{"compound": "H₄MnN₂", "space_group": "P4₂/nmc, tetragonal", "method": "r2SCAN+rVV10", "largest atomic moment [μB]": 3.95, "magnetisation [T]": 0.00, "lead of parallel spins over the best other order [meV per magnetic atom]": -112}
{"compound": "BiGaZr₅", "space_group": "P2₁/m, monoclinic", "method": "DFT-r2SCAN", "remark": "the magnetic order is undecided", "largest atomic moment [μB]": 0.16, "magnetisation [T]": 0.01, "size of the spin polarisation at Fermi level [%]": 2, "lead of parallel spins over the best other order [meV per magnetic atom]": 0.0}